DFT results

Calculations on Li2LaPd2 (No. 69) with r2SCAN+SOC yield a volume of 19.6 Å³/atom.
Calculations on PtIrCu2 (No. 225) with DFT-PBEsol yield a formation energy of 0.16 eV/atom.